formula, symmetry, method, calculated band-gap energy [eV]
Ti3SnO8, P2, DD-r2SCANH with spin-orbit coupling, 4.36